* Ge₂H₂S₃ in R3̄, #148: evGW@r2SCAN calculated bandgap 5.19 eV
* Y2MnZrS6 in R3: PET-OMat-S (machine-learned potential) elastic constant C44 25.53 GPa, VRH Poisson's ratio 0.341, longitudinal sound velocity v_l (polycrystalline) 5.053 km s⁻¹, S-wave velocity of the polycrystalline material 2.483 km s⁻¹, Debye temperature derived from elastic moduli 292.0 K
* Fe7Co5PdNi in P4mm: PET-OMat-S (machine-learned potential) (remark: without LO-TO splitting) top zone-centre optical mode 267 1/cm
* ClInO₃Se in P2₁/m, #11: SevenNet-0 (machine-learned potential) mean atomic volume 18.7 Å³ per atom
* tungsten silicide (W₇Si) in Fmmm, #69: SOGGA11 calculated bandgap 0.00 eV
* ScTiMn2 in P4/mmm: DFT (PBEsol) theoretical density 5.878 g/cm³, ⟨d_NN⟩ 2.597 Å, lattice parameter a 3.038 Å, c-axis lattice parameter 6.205 Å, mean distance d_avg of the 13 nearest atoms from the Mn site 2.777 Å
* LiNbPt₂ intermetallic in P4/mmm, #123: LAK mean atomic volume 15.1 Å³ per atom
* V₃Al intermetallic in P6₃/mmc, #194: r2SCAN meta-GGA (remark: doubtful: the average over energy may be far from the value at the Fermi level itself, and can even change the other way) density of electronic states g(E) within roughly 0.2 eV on either side of the Fermi level 1.332 states/eV per atom